1. zinc-blende carborundum, iron-on-silicon substitution (Fe_Si), electrically neutral, 1x10^20 defects/cc: HSE06 (partly with r2SCAN force constants) + T-matrix and Boltzmann transport (remark: the same calculation in r2SCAN missed its lab check; may not be converged in the phonon mesh; from a small supercell, whose images affect the defect strongly) lattice thermal conductivity κ_L at 300 K in the mass-only approximation for defect scattering 337 W/m-K, LTC at 300 K with the defect modelled solely by changes in interatomic force constants 448 W/m-K